formula & symmetry & system & functional & remark & result \\
\hline
As₄Mg₃Ni₃ & P-43m, cubic & - & PBE & doubtful & N(E) within ~0.2 eV of E_F 0.570 states/eV per atom \\
FeI₆Sr₂ & Fm-3m, cubic & - & LDA & - & atomic volume 31.6 Å³ per atom \\
FePTe₂Zr & - & freestanding sheet & LDA & doubtful & N(E) within ~0.2 eV of E_F 0.510 states/eV per atom \\
CoGeNi₃Si₃ & Pm, monoclinic & same cell size and shape as CoPt₃GeSi₃ & PBE & - & average nearest-neighbor distance 2.389 angstrom; ⟨d_NN⟩ (Ni site, 10-fold coordination) 2.661 angstrom \\
FeTe₄Ti & P2/m, monoclinic & - & BLYP & not the ground state; doubtful: it includes the strain energy of another functional's geometry & formation enthalpy -0.19 eV/atom \\
Ag₂K₂SeTe & P4mm, tetragonal & - & PBE & - & atomic volume 29.4 Å³ per atom \\
GaIn₃Se₂Te₂ & P3m1, trigonal & +3% (0001) biaxial strain & PBE+D3(BJ) & - & strain along the (0001) plane normal -2.608 % \\
B₅GaN₅Sb & P3m1, trigonal & - & LDA & doubtful: it includes the strain energy of another functional's geometry & formation enthalpy -0.30 eV/atom \\